CH$_3$CC* → CH$_3$C* + C* on Ir(111); r2SCAN+rVV10//rev-vdW-DF2 (remark: not checked against measurements); ΔE$_{rxn}$ (species adsorbed separately) -0.83 eV
uncovered Si(100)-p(2×2) with buckled surface dimers, reaction MoCl5 → MoCl4* + Cl* (dissociative adsorption), 1.18 nm² surface cell; rev-vdW-DF2//r2SCAN+rVV10 (remark: not checked against measurements; its electronic state is in doubt; other bonds change too); reaction energy with the separated reactants as the zero of energy, to the product -3.75 eV
MoO$_2$I$_2$* + Si* -> MoO$_2$I* + SiI* on Mo (321); r2SCAN+rVV10//rev-vdW-DF2 (remark: this method puts whole depositions too far uphill); ΔE$_{rxn}$ (species adsorbed separately) 2.25 eV
amorphous Al$_2$O$_3$ with 7.2 OH/nm², reaction Mo(CO)6 → Mo(CO)5* + CO at a full inhibitor layer of (dimethylamino)dimethyl(octyl)silane (bound by SiMe2(nOct)(NMe2) + H* → SiC10H23* + C2H7N; 2.7 per nm²), less one molecule per cell,, 1.11 nm² supercell; HSE06-D3(BJ)//r2SCAN+rVV10 (remark: not checked against measurements; one patch of a glass that a learned potential made; the separated products may be too high; the slab has a lower form); ΔE, separated reactants → separated products 0.90 eV
amorphous SiO$_2$ with 4.1 OH/nm², reaction O-H* + O-Si(SiCl3)Cl2* → (O)2Si(SiCl3)Cl* + HCl (later ligand exchange; following O-H* + Si2Cl6 → O-Si(SiCl3)Cl2* + HCl; the grafted Si is bonded to one O of the surface; SiCl3 = trichlorosilyl), 1.45 nm² surface cell; r2SCAN+rVV10 (remark: not checked against measurements; one patch of a glass that a learned potential made); energy change of reaction to the separated products at the most favorable site identified 0.93 eV
surface reaction CHCHCHCCHCH_ads → CHCHCHC_ads + C$_2$H$_2$_ads over Ru(10-11); rev-vdW-DF2 (remark: not checked against measurements); ΔE$_{rxn}$ (species adsorbed separately) -0.59 eV
amorphous HfO2 with 6.7 OH per nm², reaction Hf(NMe2)4 → HfC8H24N4(H)* (in which the surface's O-H bond parts, with what it took from the surface in brackets; Hf(NMe2)4 = tetrakis(dimethylamido)hafnium) at a full inhibitor layer of methanethiol (bound by MeSH + OH* → CH3S* + H2O; 3.3 per nm²), 1.19 nm² cell; rev-vdW-DF2//r2SCAN+rVV10 (remark: not checked against measurements; one patch of a glass that a learned potential made); ΔE$_r$ for forming the adsorbed products from the non-interacting reactants -1.55 eV
the reaction Rh(acac)* → Rh(CH3C(O)CC(CH3)O)* + H* on Al/Rh-terminated RhAl(110), acac: acetylacetonate; r2SCAN+rVV10//rev-vdW-DF2 (remark: this method puts whole depositions too far uphill); ΔE$_{rxn}$ (species adsorbed separately) 0.05 eV
SiCl* + H* → HCl* + Si* on Rh(111); rev-vdW-DF2 (remark: not checked against measurements); ΔE$_{rxn}$ (species adsorbed separately) 1.57 eV
the reaction AlH(CH3)2Br* → AlH(CH3)2* + Br* on Al-terminated γ-TiAl(110); optB88-vdW//rev-vdW-DF2 (remark: this method puts whole depositions too far uphill; a bond is so stretched that an adsorbate may be little more than its pieces); ΔE$_{rxn}$ (species adsorbed separately) 0.04 eV
WCl$_6$* + Zn* -> WCl$_5$* + ZnCl* on W (110); optB88-vdW//rev-vdW-DF2 (remark: this method puts whole depositions too far uphill); ΔE$_{rxn}$ (species adsorbed separately) -3.27 eV
CH$_2$CHC(ads) → CHCHC(ads) + H(ads) on Al-terminated θ-phase CuAl$_2$(001); optB88-vdW//rev-vdW-DF2 (remark: not checked against measurements); ΔE$_{rxn}$ (species adsorbed separately) 0.47 eV
TiN(111) capped by 1 ML O in the next-layer N positions, with one in three O bearing H, reaction RuCp2 → C10H9Ru* + H* (by C-H scission; RuCp2 = bis(cyclopentadienyl)ruthenium), 0.93 nm² supercell; r2SCAN+rVV10 (remark: not checked against measurements); ΔE$_r$ for forming the adsorbed products from the non-interacting reactants 1.12 eV
dissociation of adsorbed Al(CH$_3$CH(CH$_2$)CH$_3$)3 into adsorbed Al(CH$_3$CH(CH$_2$)CH$_3$)2 and CH$_3$CH(CH$_2$)CH$_3$ on Al/Ni-terminated NiAl(110); rev-vdW-DF2 (remark: this method puts whole depositions too far uphill); ΔE$_{rxn}$ (species adsorbed separately) -0.30 eV
reaction Al(iPr-amd)(CH3)2* → Al(CH3)2* + iPr-amd* on Cu(111), iPr-amd: N,N'-diisopropylacetamidinate; rev-vdW-DF2 (remark: this method puts whole depositions too far uphill); ΔE$_{rxn}$ (species adsorbed separately) 0.74 eV
the reaction Co(iPr-dad)2* → Co(CH3CH(CH3)NCHCNCH(CH3)CH3)(iPr-dad)* + H* on Co/Si-terminated CoSi(100), iPr-dad: 1,4-diisopropyl-1,4-diazabutadiene; r2SCAN+rVV10//rev-vdW-DF2 (remark: this method puts whole depositions too far uphill; the energy of spin polarization is rev-vdW-DF2's; an adsorbed state has a lower form, perhaps behind a barrier; the slab's lower magnetic state isn't used); ΔE$_{rxn}$ (species adsorbed separately) -2.10 eV